Task: estimate the r2SCAN result for KNa2Cu3P2 (R-3m) (temperature: 300, carriers: electrons, doping: 19).
Answer: mobility of electrons at 300 K by AMSET along the second-best axis 207 cm²/(V s), share of polar phonons in the pure crystal's scattering of electrons at 300 K 96 %, mobility with 10¹⁹ electrons per cm³ at 300 K by AMSET 164 cm²/(V s), conductivity with 10¹⁹ electrons per cm³ at 300 K by AMSET 262 S/cm, peak figure of merit with electrons at 300 K for an assumed lattice 0.77 and electrons' deformation potential 1.9 eV

Task: estimate the r2SCAN result for orthorhombic AgCd2InSe4 (Pmn21) (temperature: 300, carriers: electrons, doping: 19).
Answer: mobility of electrons at 300 K by AMSET along the second-best axis 640 cm²/(V s), share of polar phonons in the pure crystal's scattering of electrons at 300 K 95 %, rate at which polar phonons scatter electrons in the pure crystal at 300 K 25.9 per ps, mobility with 10¹⁹ electrons per cm³ at 300 K by AMSET 536 cm²/(V s), conductivity with 10¹⁹ electrons per cm³ at 300 K by AMSET 859 S/cm and peak figure of merit with electrons at 300 K for an assumed lattice 0.14

Q: What does r2SCAN give for cubic TlRa2NbO6 (Fm-3m) (temperature: 300, carriers: electrons, doping: 19)?
A: The mobility of electrons at 300 K by AMSET along the second-best axis is 104 cm²/(V s), the share of polar phonons in the pure crystal's scattering of electrons at 300 K is 90 %, the mobility with 10¹⁹ electrons per cm³ at 300 K by AMSET is 168 cm²/(V s), the conductivity with 10¹⁹ electrons per cm³ at 300 K by AMSET is 269 S/cm, the electrons' deformation potential is 9.4 eV and the electronic permittivity, as AMSET was given it is 5.2.

Q: What does AMSET (r2SCAN's bands fitted to HSE06's, with spin-orbit coupling) give for orthorhombic CsLuCdTe3 (Cmcm) (temperature: 300, bands: hse06, carriers: electrons, doping: 19)?
A: The mobility of electrons at 300 K by AMSET along the second-best axis is 11 cm²/(V s), the share of polar phonons in the pure crystal's scattering of electrons at 300 K is 99 %, the rate at which polar phonons scatter electrons in the pure crystal at 300 K is 164.2 per ps, the conductivity with 10¹⁹ electrons per cm³ at 300 K by AMSET is 80 S/cm and the Seebeck coefficient with 10¹⁹ electrons per cm³ at 300 K by AMSET is -268 μV/K.

Task: estimate the AMSET (r2SCAN's bands fitted to HSE06's, with spin-orbit coupling) result for LuAgCd2Se4 (P3m1) (temperature: 300, bands: hse06, carriers: electrons, doping: 19).
Answer: mobility of electrons at 300 K by AMSET along the second-best axis 198 cm²/(V s), share of polar phonons in the pure crystal's scattering of electrons at 300 K 97 %, rate at which polar phonons scatter electrons in the pure crystal at 300 K 53.5 per ps, conductivity with 10¹⁹ electrons per cm³ at 300 K by AMSET 503 S/cm and Seebeck coefficient with 10¹⁹ electrons per cm³ at 300 K by AMSET -101 μV/K

Task: estimate the r2SCAN result for monoclinic Na3YIn2O6 (C2/m) (temperature: 300, carriers: electrons, doping: 19).
Answer: mobility of electrons at 300 K by AMSET along the second-best axis 118 cm²/(V s), share of polar phonons in the pure crystal's scattering of electrons at 300 K 99 %, mobility with 10¹⁹ electrons per cm³ at 300 K by AMSET 96 cm²/(V s), conductivity with 10¹⁹ electrons per cm³ at 300 K by AMSET 154 S/cm, peak figure of merit with electrons at 300 K for an assumed lattice 0.09 and electrons' deformation potential 3.6 eV

Q: What does r2SCAN give for rhombohedral ZnGa2GeO6 (R3) (temperature: 300, carriers: electrons, doping: 19)?
A: The mobility of electrons at 300 K by AMSET along the second-best axis is 284 cm²/(V s), the share of polar phonons in the pure crystal's scattering of electrons at 300 K is 90 %, the rate at which polar phonons scatter electrons in the pure crystal at 300 K is 21.7 per ps, the mobility with 10¹⁹ electrons per cm³ at 300 K by AMSET is 192 cm²/(V s), the conductivity with 10¹⁹ electrons per cm³ at 300 K by AMSET is 307 S/cm and the peak figure of merit with electrons at 300 K for an assumed lattice is 0.11.

Task: estimate the r2SCAN result for LiGaO2 (I-42d) (temperature: 300, carriers: electrons, doping: 19).
Answer: mobility of electrons at 300 K by AMSET along the second-best axis 142 cm²/(V s), share of polar phonons in the pure crystal's scattering of electrons at 300 K 74 %, mobility with 10¹⁹ electrons per cm³ at 300 K by AMSET 77 cm²/(V s), conductivity with 10¹⁹ electrons per cm³ at 300 K by AMSET 123 S/cm, peak figure of merit with electrons at 300 K for an assumed lattice 0.10 and electrons' deformation potential 1.9 eV